According to DFT-r2SCAN, BaLaPt2Sb2 (P-3m1) has an enthalpy of formation of -1.2 eV atom⁻¹.